First-principles data

Within r2SCAN+rVV10, one HCl molecule on free-standing monolayer h-BN with a ten-atom hole (two fused rings) whose 8 rim atoms each carry one H (the relaxed defect's two sides differ, and one is called the upper, in its physisorption well on the way out below) is found to have a height of its centre of mass above the sheet's mid-plane of -1.85 Å, a lateral distance of the center of mass from the defect center of 0.19 Å, an angle between the line from the molecule's Cl to its H and the normal that points away from the sheet of 141 degrees, a sum of the net atomic Bader charges in the molecule of -0.02 e, a shortest distance from the molecule's H to the sheet's H of 1.83 Å and a shortest contact distance d_min from H in the molecule to B in the sheet of 2.55 Å.